First-principles data

| Crystal | Symmetry | Case | Functional | Remark | Result |
|---|---|---|---|---|---|
| BiCu₂S₃ | P2₁/c | [100] axis strained uniaxially by +0.75% | PBEsol | - | longest distance from S to its first shell of neighbours 2.281 Å; mean transverse strain -0.272 % |
| costibite CoSbS | Pmn2₁ | at p = 7.5 GPa | PBEsol | - | longest distance from S to its first shell of neighbours 2.510 Å; change in volume -4.919 % |
| VTaS₅ | Pm | at p = 6 GPa | PBEsol | - | longest distance from S to its first shell of neighbours 2.377 Å; change in volume -12.72 % |
| Mo₂S₃Se | Imm2 | - | PBE+D3(BJ) | - | longest distance from S to its first shell of neighbours 2.407 Å |
| Sn₃ZrS₈ | C2/m | [010] axis strained uniaxially by +0.5% | PBE+D3(BJ) | - | longest distance from S to its first shell of neighbours 2.624 Å; mean transverse strain -0.132 % |
| BeS₂ | Cccm | ε_biax = +4.5% in the (001) plane | PBEsol | - | longest distance from S to its first shell of neighbours 2.129 Å; strain normal to the (001) plane -4.285 % |
| Ge₂Sn₂S₃Se | Pm | at p = 6 GPa | PBEsol | - | longest distance from S to its first shell of neighbours 2.877 Å; change in volume -9.133 % |
| SnAg₂BaS₄ | I222 | - | PBE | - | longest distance from S to its first shell of neighbours 2.454 Å |
| Sn₂SSe | Pmn2₁ | ε_biax = -1.5% in the (010) plane | rev-vdW-DF2 | - | longest distance from S to its first shell of neighbours 2.703 Å; strain normal to the (010) plane 0.775 % |
| TaMo3S6Se2 | Imm2 | +2% uniaxial strain along [100] | PBE+D3(BJ) | - | longest distance from S to its first shell of neighbours 2.450 Å; mean transverse strain -0.359 % |
| orthorhombic Ag₂SO₄ | Fddd | ε_biax = -2% in the (100) plane | r2SCAN | - | longest distance from S to its first shell of neighbours 1.483 Å; strain normal to the (100) plane 3.384 % |
| Mo₃WS₅Se₃ | Pm | [010] axis strained uniaxially by +2% | PBE+D3(BJ) | - | longest distance from S to its first shell of neighbours 2.423 Å; mean transverse strain -0.359 % |
| Sn₂S₃Te | C2 | at p = 1.5 GPa | r2SCAN | - | longest distance from S to its first shell of neighbours 2.420 Å; change in volume -9.771 % |
| In₃TeSeS | Cm | ε_biax = +2% in the (100) plane | PBE+D3(BJ) | - | longest distance from S to its first shell of neighbours 2.598 Å; strain normal to the (100) plane -1.070 % |
| SnHfS₄ | Cmmm | [100] axis strained uniaxially by +0.75% | PBEsol | - | longest distance from S to its first shell of neighbours 2.636 Å; mean transverse strain -0.102 % |
| Mn₂SSe | C2/m | [001] axis strained uniaxially by +0.8% | PBEsol | - | longest distance from S to its first shell of neighbours 2.553 Å; mean transverse strain -0.224 % |
| NbLiSO | Pmm2 | [100] axis strained uniaxially by -2.4% | PBE | - | longest distance from S to its first shell of neighbours 2.396 Å; mean transverse strain 0.513 % |
| PtZrS₄ | P2/m | [010] axis strained uniaxially by +2% | PBE+D3(BJ) | - | longest distance from S to its first shell of neighbours 2.565 Å; mean transverse strain -0.640 % |
| Mn₄Li₁₂SO₁₁ | Amm2 | ε_biax = +2% in the (010) plane | PBEsol | not the ground state | longest distance from S to its first shell of neighbours 2.228 Å; strain normal to the (010) plane -0.888 % |
| MnS2 | Pnnm | -0.75% uniaxial strain along [100] | PBEsol | - | longest distance from S to its first shell of neighbours 2.314 Å; mean transverse strain 0.204 % |
| ReWS₂Se₂ | Pm | ε_biax = +4.5% in the (001) plane | PBE+D3(BJ) | - | longest distance from S to its first shell of neighbours 2.447 Å; strain normal to the (001) plane -2.476 % |
| In6Ga2Te7S | Amm2 | -2% uniaxial strain along [100] | r2SCAN | - | longest distance from S to its first shell of neighbours 2.492 Å; mean transverse strain 0.590 % |
| ZnCd₃S₂Se₂ | Pm | ε_biax = -1.2% in the (001) plane | PBEsol | - | longest distance from S to its first shell of neighbours 2.533 Å; strain normal to the (001) plane 1.031 % |
| PtPdSe2S2 | P-1 | - | rev-vdW-DF2 | - | longest distance from S to its first shell of neighbours 2.368 Å |